Calculated properties

Formula	Space group	Case	Functional	Remark	Result
rutile SnO2	P42/mnm	F on O's site next to a vacancy of Sn, charge -2, spin 1/2, about C1 symmetry, nucleus: Sn with 6 O at 1.97 to 2.10 Å, 5.05 Å from the atom with the most spin	DD-PBE0 on HSE06 geometries	the isotropic part lacks core polarization	Fermi contact term of the ¹¹⁹Sn hyperfine interaction 12.0 MHz; axial hyperfine parameter b(¹¹⁹Sn) in A∥ = a + 2b -0.87 MHz
hydroxylated wurtzite ZnO(0001) (5.6 bridging OH/nm²) following adsorption of 7.4 HCl/nm²	-	1.08 nm² cell	r2SCAN+rVV10	a rebuilt layer, which a real surface needn't reach; the polar slab has an unscreened field	⟨q_Bader⟩, added Cl, CN_Zn = 2 -0.64 e; average Cl–Zn bond length of added Cl bonded to 2 Zn 2.361 angstrom
wurtzite AlN	P6_3mc, no. 186	nearest-neighbor Va_Al–B_Al pair, charge 0, spin 3/2, about C1 symmetry, nucleus: Al with 4 N at 1.86 to 1.93 Å, 3.57 Å from the atom with the most spin	PBEsol on HSE06 geometries	the isotropic part lacks core polarization	²⁷Al Fermi contact coupling A_iso -7.30 MHz; b(²⁷Al) = (A_∥ − A_iso)/2 0.35 MHz
Ru(0001) with adsorbed BCl2	-	-	rev-vdW-DF2	some starts fell apart, so it may be short-lived	adsorbate net charge from Bader charge analysis -0.34 e; work function change upon adsorption at one adsorbate per 1.02 nm² -0.18 eV; ω_max of the adsorbate (harmonic) 602 cm⁻¹